## Pb2STe [P-1], neutral Pb vacancy (next to 3 S and 3 Te), 32-atom cell
r2SCAN results
mean outward NN displacement Δr around the defect: 0.076 Å
largest atomic shift in the host crystal: 0.326 Å

## HfZrO [#156], neutral O monovacancy, 27-atom cell
r2SCAN results
mean outward NN displacement Δr around the defect: -0.001 Å
largest atomic shift in the host crystal: 0.025 Å

## Ta11Nb [#12], neutral Ta monovacancy (site 2 of 5), 36-atom cell
r2SCAN results
mean outward NN displacement Δr around the defect: -0.164 Å
largest atomic shift in the host crystal: 0.183 Å

## Bi3SbSTe5 [Cm], neutral Te vacancy (site 1 of 5), 30-atom cell
rVV10 results
mean outward NN displacement Δr around the defect: -0.222 Å
largest atomic shift in the host crystal: 0.236 Å

## Ta4CN [#12], neutral N-on-C antisite, 36-atom cell
r2SCAN results
mean outward NN displacement Δr around the defect: 0.003 Å
largest atomic shift in the host crystal: 0.007 Å

## Ga4Al3As7 [#1], neutral As-on-Ga antisite (site 2 of 2), 42-atom cell
r2SCAN results
mean outward NN displacement Δr around the defect: 0.141 Å
largest atomic shift in the host crystal: 0.152 Å

## Y2Co3Ge [R-3m], neutral Y vacancy, 24-atom cell
r2SCAN results
mean outward NN displacement Δr around the defect: -0.042 Å
largest atomic shift in the host crystal: 0.756 Å

## BaMg2AuZn [I4mm], neutral Ba-on-Mg antisite, 25-atom cell
r2SCAN results
mean outward NN displacement Δr around the defect: 0.224 Å
largest atomic shift in the host crystal: 0.267 Å

## LuCuO2 [#194], neutral Cu-on-Lu antisite, 32-atom cell
HSE06 results
mean outward NN displacement Δr around the defect: -0.100 Å
largest atomic shift in the host crystal: 0.114 Å

## RuCu8Al3 [P3m1], neutral Al-on-Cu antisite (site 2 of 8), 36-atom cell
r2SCAN results
mean outward NN displacement Δr around the defect: 0.028 Å
largest atomic shift in the host crystal: 0.357 Å

## Sc3Pd2Ge4 [#12], neutral Pd monovacancy, 27-atom cell
r2SCAN results
mean outward NN displacement Δr around the defect: -0.154 Å
largest atomic shift in the host crystal: 0.229 Å

## WMo3Fe8 [P3m1], neutral Mo vacancy (next to 12 Fe, 3 Mo and 1 W), 36-atom cell
r2SCAN results
mean outward NN displacement Δr around the defect: -0.013 Å
largest atomic shift in the host crystal: 0.039 Å

## Hg4SSe2Te [#1], neutral Se monovacancy (site 1 of 2), 32-atom cell
r2SCAN results
mean outward NN displacement Δr around the defect: -0.201 Å
largest atomic shift in the host crystal: 2.499 Å

## Pb7SnSe8 [#2], neutral Sn-on-Se antisite (site 4 of 4), 32-atom cell
r2SCAN results
mean outward NN displacement Δr around the defect: 0.001 Å
largest atomic shift in the host crystal: 0.124 Å

## K2NaSbCl6 [#146], neutral Sb-on-Cl antisite (site 1 of 2), 30-atom cell
HSE06 results
mean outward NN displacement Δr around the defect: 0.458 Å
largest atomic shift in the host crystal: 1.659 Å

## scheelite-type yttrium orthovanadate, neutral O monovacancy, 24-atom cell
r2SCAN results
mean outward NN displacement Δr around the defect: 0.123 Å
largest atomic shift in the host crystal: 0.227 Å